Crystal	Symmetry	Functional	Heat of formation [eV atom⁻¹]
AuAg2S2	I4/mmm	vdW-DF	-0.14